Calculated properties

trigonal PbCd2Te3 (P3m1, #156) / PET-OMat-S (machine-learned potential) / softest optical mode frequency at q = 0 (negative if unstable) 13.51 1/cm
chalcopyrite beryllium silicon nitride (I-42d, #122), +1.6% [001] uniaxial strain / PBEsol / softest optical mode frequency at q = 0 (negative if unstable) 429.4 1/cm / mean clamped-ion dielectric constant 4.626 / directionally averaged long-wavelength refractive index 2.151 / Δn (ne − no) 0.017